DFT results

substitutional defect Zr_Mo in an unsupported 2H-MoS2 sheet one monolayer thick by HSE (remark: such sites, shapes and spins missed their lab check) → minimum Zr–S distance for defect charge +1 2.51 angstrom, q_Bader(Zr), charge state +1 1.97 e, minimum Zr–S distance for defect charge 0 2.50 angstrom, q_Bader(Zr), charge state 0 1.94 e, net spin polarization N_↑ − N_↓ in the -1 charge state 1 μB, minimum Zr–S distance for defect charge -1 2.49 angstrom
V_N near the Si3N4/Al0.25Ga0.75N interface on the polar faces of Al0.25Ga0.75N, Al0.25Ga0.75N(000-1)/a-Si3N4, N face, interface 2, 2.3 Å into a-Si3N4, site coordinated by 3 Si by HISS (remark: one site in one model; includes a wider rearrangement of the stack; the defect moves or rebonds away from this site; not converged with the cell's size; the same calculation in HSE06 missed its lab check) → E_t − E_v (+3/-1), Al0.25Ga0.75N 3.40 eV
Co (P63/mmc), free-standing 0.45 nm diameter [0001] nanowire, 6 atoms per repeat, 300 K, current along the wire by r2SCAN on rescaled PBEsol geometries (remark: not checked against measurements; a lower magnetic state may have been missed) → Sharvin conductance 3.02 G₀, specific ballistic conductance G_b/A 1.47 ×10¹⁵ S/m², ballistic G/A as a fraction of the bulk value 1.08, fraction of bulk conductivity at the same constant scattering time 1.69, majority-spin ballistic conductance fraction G_maj/(G_maj + G_min) 50 %
B2 nickel monoaluminide, Ti at the Ni position by r²SCAN (remark: not checked against measurements) → trace of the relaxation volume tensor 9.7 Å3, local magnetic moment on the solute atom 0.9 μB, ΔM_tot (defective minus pristine cell) 1.5 μB, biaxial strain coefficient of the formation energy, (001) plane, tensile strain positive -77 meV/%, dE_f/dε (uniaxial stress ∥ [100], tensile ε > 0) -23 meV/%